First-principles data

Task: estimate the DFT-PBEsol result for Au<sub>2</sub>Se [#63].
Answer: bulk modulus K 47 GPa

Q: What does DFT-r2SCAN give for AlCuSe<sub>2</sub> [#84]?
A: The bulk modulus K is 13 GPa.
Measurements on AlCuSe2 (chalcopyrite, I-42d) find a bulk modulus of 84 GPa.

Q: What does DFT-r2SCAN give for Zn2SnSe4 [I-42m]?
A: The bulk modulus K is 37 GPa.

Task: estimate the MACE-MPA-0 (machine-learned potential) result for AgAuGa2S8 [P-1].
Answer: bulk modulus K 30 GPa

Task: estimate the DFT-r2SCAN result for TaSiSe<sub>2</sub> [#194].
Answer: bulk modulus K 70 GPa

Task: estimate the MACE-MPA-0 (machine-learned potential) result for Ti3Nb2V2 [C2/m].
Answer: bulk modulus K 117 GPa

Task: estimate the MACE-MPA-0 (machine-learned potential) result for ordered ScAs<sub>0.5</sub>Sb<sub>0.5</sub> [#166].
Answer: bulk modulus K 73 GPa

Q: What does EAM (force field) give for Co2PdNi3 [P2/m]?
A: The bulk modulus K is 169 GPa.

Task: estimate the PET-OMat-S (machine-learned potential) result for Ba2Zn7In [P-4m2] (remark: doubtful: it relaxed to a cell whose proportions differ from the given one's by over 8%).
Answer: bulk modulus K 38 GPa

Q: What does DFT-HSE06 give for SnB2O3F2 [P31m]?
A: The bulk modulus K is 63 GPa.

Q: What does PET-MAD-S 1.6 (machine-learned potential) give for Mg<sub>5</sub>Sr<sub>2</sub>Si<sub>3</sub> [#99]?
A: The bulk modulus K is 45 GPa.

Task: estimate the PET-OMat-S (machine-learned potential) result for Al<sub>3</sub>CuAs<sub>2</sub>S<sub>2</sub> [#115].
Answer: bulk modulus K 72 GPa